* Ga0.25Al0.75As–AlP0.0625As0.9375 heterointerface on a (001) Ga0.25Al0.75As substrate: HSE06 with spin–orbit coupling electron barrier from the first layer into the second -0.173 eV, hole barrier from the first layer into the second 0.171 eV, calculated first layer's gap 1.98 eV, calculated second layer's gap 1.97 eV